DFT results

3-atom gold cluster adsorbed on the α-cristobalite SiO2(101) surface bearing 2.4 trimethylsiloxy and 2.4 OH groups per nm², minimum-energy piled-up or vertical arrangement / r2SCAN+rVV10 (remark: may include a change of the surface itself; an atom lies within the surface) / minimum intra-cluster Au-Au bond length: 2.52 angstrom / d_min to surface H: 2.01 angstrom / q_B(cluster): -0.07 e / net Hirshfeld spin moment of the cluster: 0.7 Bohr magnetons / cluster–substrate binding energy excluding the relaxation of the detached cluster (positive = bound): 1.80 eV